Calculated properties

crystal	space group	case	method	remark	result
Cu3Au-type VIr3	-	silver incorporated on the vanadium sublattice (Ag_V), on 1 of 8 sublattice sites	SCAN+rVV10	doubtful: it includes the strain energy of another functional's geometry	ΔE_sub 4.3 eV
MgPb2SnS4	P-1	-	r²SCAN	-	a-axis length 4.049 Å; unit-cell edge length b 7.076 Å; unit-cell parameter c 7.110 Å